First-principles data

We ran DFT (r2SCAN) on the H_i defect in cubic Al2Pt (Fm-3m) (ground-state configuration, H adjacent to 1 Pt) and found that its d_min(H-Pt) is 1.64 Å and its d(H–nearest ideal Pt site) is 1.73 Å.